{"compound": "Mg1 Te1", "space_group": "No. 136", "method": "PBE", "formation energy [eV/atom]": -0.85, "measured": "Mg1 Te1 (phase not stated): formation enthalpy = -209.3 kJ/mol (298.15 K)"}